Relaxed structures from a DFT study of a free-standing 0.47 nm diameter [100] nanowire of PtAl2 (Fm-3m); 6 atoms per repeat

They can include metastable forms, forms that only their symmetry keeps from distorting, and reference structures, such as a clean host or a free molecule. Many lattices were held, and may come from another functional.

A wire (4 Al and 2 Pt atoms), relaxed in PBEsol:
6
Lattice="5.9 0 0 0 14 0 0 -7 12.1244" pbc="T F F"
Al 1.475 4.537 5.025
Al 4.425 4.537 5.025
Pt 0 2.619 5.182
Pt 2.95 4.38 6.943
Al 1.475 2.463 7.099
Al 4.425 2.463 7.099

A wire (4 Al and 2 Pt atoms), relaxed in r2SCAN:
6
Lattice="5.9 0 0 0 14 0 0 -7 12.1244" pbc="T F F"
Al 1.475 4.517 5.045
Al 4.425 4.517 5.045
Pt 0 2.598 5.162
Pt 2.95 4.401 6.962
Al 1.476 2.483 7.08
Al 4.424 2.483 7.08
